Computed values

Formula & Case & Functional & Remark & Average reaction energy from zero to this coverage [eV] \\
\hline
diamond(111), with one H on each top C atom, after replacing 4.6 H per nm² by F & reaction H(surface) + 1/2 F2(g) → F(surface) + 1/2 H2(g), 0.88 nm² cell & r²SCAN+rVV10 & this method missed its lab check on metals & -2.17 \\
fluorinated monoclinic ZrO$_2$(001) surface bearing 7.5 bridging F/nm², after 1.9 O/nm² were each substituted by 2 F & reaction O(surface) + 2 HF(g) → 2 F(surface) + H2O(g), 1.07 nm² cell & (RPA+rSE)@PBEsol//r²SCAN+rVV10 & not checked against measurements; a rebuilt layer, which a real surface needn't reach; rSE may overbind here & -1.89 \\
N adsorbed on clean Al(100), coverage 9.4 nm⁻² & reaction NH3(g) → N(surface) + 3/2 H2(g), 1.27 nm² cell & RPBE//r²SCAN+rVV10 & r2SCAN+rVV10 missed its lab check; a rebuilt layer, which a real surface needn't reach & -0.65 \\
F/GaAs(110) with 1.5 F atoms nm⁻² adsorbed on the originally clean surface & reaction HF(g) → F(surface) + 1/2 H2(g), 1.35 nm² cell & RPBE//r²SCAN+rVV10 & r2SCAN+rVV10 missed its lab check on metals; a rebuilt layer, which a real surface needn't reach & -0.15 \\